Calculated properties

We ran MACE-MPA-0 (machine-learned potential) on Ir1 Pd1 Sc2 [P4/mmm] and found that its G_VRH is 45.66 GPa, its Young's modulus (Voigt–Reuss–Hill average) is 122.7 GPa, its C11 is 188.9 GPa, its C12 is 98.96 GPa, its C13 is 113.6 GPa and its C33 is 149.9 GPa. When barium peroxide (BaO2) [Cmcm] is calculated with PBEsol, the direction-averaged optical dielectric constant is 3.173 and the long-wavelength index of refraction (isotropic average) is 1.781. Experimentally, BaO2 (I4/mmm) has a refractive index of 1.85 (at 589 nm, greatest principal value). We ran r²SCAN on Ga3AlAs2P2 [Pmm2] and found that its lowest optical-branch frequency at the BZ center (negative for an imaginary mode) is 74.36 1/cm, its mean phonon thermal conductivity κph at a temperature of 300 K is 35.81 W m-1 K-1 and its average lattice thermal conductivity of the isotopically pure crystal at 300 K is 36.65 W m-1 K-1. When Ag1 F5 Fr1 [C2/m] ((010) biaxial strain, ε = +2%) is calculated with HISS, the mean density of states in a window of roughly ±0.2 eV centred on EF is 0.057 states/eV per atom. We ran r²SCAN+D3(BJ) on Ge5 P6 Pb1 [Cm] and found that its mean density of states in a window of roughly ±0.4 eV centred on EF is 0.080 states/eV per atom. When Al3 B1 N2 P2 [P-4m2] is calculated with vdW-DF-cx, the conduction-band effective mass is 0.37 m_0. When barium zincate (BaZnO2) [Cmcm] (-1.5% equibiaxial strain in (001), other strain components zero) is calculated with HSE06, the calculated band gap is 4.07 eV. We ran r²SCAN+SOC on Au1 V8 [I4/mmm] ((001) biaxial strain, ε = -2%) and found that its mean density of states in a window of roughly ±0.2 eV centred on EF is 0.931 states/eV per atom. We ran PBEsol on ordered Cd0.25Hg0.5Zn0.25Te [R3m] and found that its C44 is 13.76 GPa, its νH is 0.341, its isotropic aggregate VP is 3.036 km s⁻¹, its polycrystalline shear wave velocity is 1.493 km s⁻¹ and its θD from elastic constants is 156.0 K. We ran SCAN+rVV10 on Cl2 Fr1 K2 O1 Rb1 [I4mm] and found that its conduction-band effective mass is 0.41 m_0. When Cd3HgSe4 [R3m] is calculated with TPSS (remark: doubtful: it includes the strain energy of another functional's geometry), the heat of formation is -0.49 eV/atom. When Hf1 S4 Sn1 [P2/m] is calculated with LDA, the calculated band gap is 0.00 eV.